We ran r²SCAN on BaAg3 (Pmmn) and found that its calculated band gap is 0.00 eV. We ran HSE06 on Mg4Sc3Si8O24 (P2, #3) and found that its calculated band gap is 0.00 eV.